crystal & symmetry & functional & hole mass parallel to the c-axis [m_0] \\
\hline
SrAgRhF6 & P312 & DFT (r2SCAN) & 14 \\